Cd2ZnSeTe2(010) surface (Imm2), thickness t = 8.8 Å; DFT (PBEsol); E_vac − E_VBM 5.2 eV
Ga5As4Sb (Cm); DFT (PBEsol); bulk modulus B 65 GPa
CdZnO2(11-20) surface (P3m1), thickness t = 6.9 Å; DFT (PBE); mean NN distance 1.994 Å; slab thickness between the outermost nuclei 5.505 Å; closest atom–atom distance 1.891 Å
half-Heusler LiMgBi, neutral Li antisite on the Mg site (LiMg), 24-atom supercell; DFT (PBEsol); average nearest-neighbor outward relaxation at the defect site -0.043 Å; maximum host-atom displacement Δr_max 0.048 Å
Ba2LaTaO6 (R-3), neutral Ba vacancy (VBa), 40-atom supercell, referenced to the pure elements; DFT (r2SCAN); formation enthalpy 8.9 eV
GaAlIn2O6 (Pm); DFT (PBEsol); electron effective mass m* 0.20 m_e
alpha-MoSi2; vdW-DF-cx; DOS within ~0.2 eV of E_F 0.084 states/eV per atom
CuO (P42/mmc), (101) surface, 7.7 Å film; DFT (PBE); mean NN distance 1.882 Å; slab thickness between the outermost nuclei 6.183 Å; closest atom–atom distance 1.843 Å
MgMnSeTe (Pm), substitutional Ga on the Mn site (GaMn), 1 out of 8; PET-OMat-S (machine-learned potential); substitution energy E_sub -0.1 eV
Mg5ZnO6 (P31m), neutral Mg vacancy (VMg) (site 2 of 2), 36-atom supercell, referenced to the pure elements; DFT (PBEsol); formation enthalpy 8.6 eV
Mn2FeGe (Ama2); PET-OMat-S (machine-learned potential) (remark: without LO-TO splitting); ω_max(Γ) 300 cm^-1
La2YLuO6 (P3m1), (11-20) surface, 3.8 Å film; DFT (PBE); conduction band minimum below the vacuum level 1.6 eV
Al2O3 (R3m), (11-20) surface, 6.0 Å film; SCAN; E_vac − E_VBM 6.9 eV
CuInF4 (C2/m); PET-MAD-S 1.6 (machine-learned potential); volume per atom 14 Å³ per atom
Hf2Te3S3, substitutional Se on the Te site (SeTe) (site 3 of 3) in a sheet, +1% in-plane biaxial strain, 1 in 12 substituted; DFT (PBEsol) (remark: doubtful); substitution energy E_sub -0.5 eV
Mn2BiAs(11-20) surface (P-6m2), thickness t = 5.7 Å; WC; work function Φ 4.2 eV